At the GGA-PBE level, a free-standing 2D crystal of ReSTe shows a mean distance to the nearest neighbour of 2.513 Å, a height between the outermost atoms of 3.525 Å, a lattice constant a of 3.252 Å and a mean distance from the Re site to its 3 nearest neighbours of 2.367 Å.

At the r²SCAN level, B-Ta2O5 (space group #15) (applied [001]–[010] shear of +6.75%) shows a mean distance to the nearest neighbour of 1.886 Å, a shortest distance from Ta to its first shell of neighbours of 1.826 Å and a longest distance from Ta to its first shell of neighbours of 2.301 Å.

According to GGA-PBE, CrN (space group #139) (applied [110]–[001] shear of +0.75%) has a mean distance to the nearest neighbour of 2.060 Å, a shortest distance from N to its first shell of neighbours of 2.060 Å and a longest distance from N to its first shell of neighbours of 2.073 Å.

At the rVV10 level, α-MoCl3 ((001) plane strained biaxially by -3.6%, remaining dimensions unchanged) shows a mean distance to the nearest neighbour of 2.419 Å, a shortest distance from Cl to its first shell of neighbours of 2.384 Å and a longest distance from Cl to its first shell of neighbours of 2.509 Å.

At the GGA-PBE level, a free-standing 2D crystal of WSeTe shows a mean distance to the nearest neighbour of 2.620 Å, a height between the outermost atoms of 3.499 Å, a lattice constant a of 3.438 Å and a mean distance from the W site to its 6 nearest neighbours of 2.648 Å.

According to GGA-PBEsol, a free-standing 2D crystal of ZnGa2Se4 has a mean distance to the nearest neighbour of 2.410 Å, a height between the outermost atoms of 9.517 Å, a lattice constant a of 3.843 Å and a mean distance from the Se site to its first shell of neighbours of 2.502 Å.

At the GGA-PBEsol level, LiYTe2 (space group #166) (lattice fixed to that of LiSbTe2) shows a mean distance to the nearest neighbour of 2.997 Å and a mean distance from the Y site to its 6 nearest neighbours of 3.047 Å.

According to GGA-PBEsol, Na4CaCS (space group P-6m2) (+3% shear strain between [11-20] and [0001]) has a mean distance to the nearest neighbour of 2.682 Å, a shortest distance from C to its first shell of neighbours of 2.594 Å and a longest distance from C to its first shell of neighbours of 2.594 Å.